{"formula": "K2LaSmS4", "sg": "P2/m", "xc": "r²SCAN+rVV10", "energy offset between the first and second valence bands [eV]": 0.00}
{"formula": "NiCoCrO4", "sg": "P4122", "xc": "HSE06", "calculated E_g [eV]": 1.7}
{"formula": "TaHTe2", "sg": "R3m", "xc": "r²SCAN+rVV10 shifted to the HSE06 gap", "n_⊥c (λ = 589 nm)": 4.26, "n_c(589 nm)": 3.68}
{"formula": "V4AgSe8", "sg": "F-43m", "xc": "r2SCAN", "cell volume per atom [Å³/atom]": 21}
{"formula": "HoSr2SbO6", "sg": "P2_1/c", "xc": "r2SCAN", "remark": "4f levels left out", "band-gap shift per unit pressure [meV/GPa]": 68.0, "calculated band gap volume deformation potential [eV]": -10.1, "calculated slope of the minimum direct gap vs. ln(V/V_0) [eV]": -10.2, "bulk modulus (K) [GPa]": 149}
{"formula": "Tl3AtCl2", "sg": "C2/c", "xc": "r²SCAN+rVV10", "Bader partial charge averaged over Tl sites [e]": 0.66, "Bader partial charge averaged over At sites [e]": -0.49, "Bader partial charge averaged over Cl sites [e]": -0.74}
{"formula": "Ni4FeZr", "sg": "F-43m", "xc": "r2SCAN", "volume dependence of the magnetic moment, ∂ln m/∂ln V": 0.60, "bulk modulus (K) [GPa]": 191}
{"formula": "Sc2Pd2BiSb", "sg": "Pm", "xc": "r2SCAN", "energy offset between the first and second valence bands [eV]": 0.00}
{"formula": "Al2AuPdLa", "sg": "P4/nmm", "xc": "r2SCAN", "N(E_F) including spin-orbit coupling [per eV per atom]": 0.68}
{"formula": "Gd2WO6", "sg": "P212121", "xc": "r2SCAN", "CBM effective mass [m₀]": 9.70}
{"formula": "Pt6MgB3", "sg": "Cm", "xc": "r2SCAN", "cell volume per atom [Å³/atom]": 14}
{"formula": "Ir3TiLa2P4", "sg": "P-4m2", "xc": "r2SCAN", "N(E_F) including spin-orbit coupling [per eV per atom]": 0.26, "atomisation energy per atom including spin-orbit effects [eV/atom]": 5.71}
{"formula": "C11H6AgNO4", "sg": "P-1", "xc": "r²SCAN+rVV10", "calculated E_g [eV]": 2.4}
{"formula": "LaPd5As2", "sg": "Immm", "xc": "r2SCAN", "cell volume per atom [Å³/atom]": 18}
{"formula": "GaSr", "sg": "P-1", "xc": "r2SCAN", "reflectance at a wavelength of 450 nm [%]": 49, "reflectance at a wavelength of 550 nm [%]": 53, "reflectance at a wavelength of 633 nm [%]": 52, "reflectance at a wavelength of 650 nm [%]": 52}
{"formula": "Al2Cu3Lu", "sg": "Cmmm", "xc": "r2SCAN", "principal component of the electric field gradient at the lutetium site [×10²¹ V/m²]": 9.53, "lutetium electric field gradient (EFG) asymmetry parameter": 0.27, "Lu quadrupolar coupling magnitude [MHz]": 804, "max. NQR freq. (Lu) [MHz]": 171, "principal component of the electric field gradient at the aluminum site [×10²¹ V/m²]": 0.88, "aluminum electric field gradient (EFG) asymmetry parameter": 0.14}
{"formula": "Ti4AgIn", "sg": "Cmmm", "xc": "r2SCAN", "3d orbital population per Ti atom (occupied states)": 2.9, "occupied Ti 3d band center relative to the Fermi level [eV]": -1.31, "4d orbital population per Ag atom (occupied states)": 9.7, "occupied Ag 4d band center relative to the Fermi level [eV]": -5.32, "5s orbital population per In atom (occupied states)": 1.3, "occupied In 5s band center relative to the Fermi level [eV]": -6.09}
{"formula": "Sn6GeF16", "sg": "C2/c", "xc": "r²SCAN+rVV10", "electron effective mass m* (in-plane) [m₀]": 0.90, "density of states effective mass for electrons [m₀]": 3.7, "effective density of states in the conduction band at 300 K [per cm³]": 1.8e+20, "CB1–CB2 separation [eV]": 0.04, "hole effective mass m_p* [m₀]": 4.3, "in-plane m_h* [m₀]": 6.2}
{"formula": "AlGa2V6", "sg": "P-1", "xc": "r2SCAN", "K_0 [GPa]": 169}
{"formula": "Sn4PtCo2", "sg": "R-3m", "case": "Mössbauer hyperfine parameters of 119Sn", "xc": "r2SCAN", "⟨δ⟩ relative to CaSnO3 or SnO2 [mm/s]": 1.79}
{"formula": "Rh4Cu3SrO12", "sg": "Im-3", "xc": "r2SCAN", "Curie transition temperature [K]": 162, "mean-field transition temperature T_MF [K]": 215, "Curie-Weiss temperature θ_CW [K]": 191, "magnon bandwidth [meV]": 301}
{"formula": "C7H7KO6S", "sg": "P-1", "xc": "r²SCAN+rVV10", "density of states effective mass for electrons [m₀]": 5.6, "effective density of states in the conduction band at 300 K [per cm³]": 3.3e+20, "CB1–CB2 separation [eV]": 0.07, "hole effective mass m_p* [m₀]": 3.6, "effective hole mass for density of states calculations [m₀]": 6.6, "N_V (300 K) [per cm³]": 4.3e+20}
{"formula": "Ti2ScBa3O8", "sg": "P-3m1", "xc": "r2SCAN", "site-averaged Sc spin moment (incl. induced contributions) [μB]": 0.31, "site-averaged Ti spin moment (incl. induced contributions) [μB]": 0.32}
{"formula": "WCaN3", "sg": "C2/m", "xc": "HSE06", "calculated E_g [eV]": 1.4}